DFT results

Ga3PAs2 (space group I-4m2), under biaxial strain of -1.2% in the (001) plane / PET-MAD-S 1.6+D3(BJ) (machine-learned potential) / average volume per atom: 21 Å³/atom
RuPb4P4 (space group P1) / BLYP / average volume per atom: 29 Å³/atom